Computed values

Au5 Cu6 Mn1 (Immm) | DFT (r2SCAN) | calculated band gap: 0.00 eV